DFT results

rev-vdW-DF2 predicts that Ir(211) with adsorbed BHF (remark: this method missed its lab check; some starts fell apart, so it may be short-lived) has a formation energy (against BH3(g), HF(g) and H2(g)) of -2.72 eV.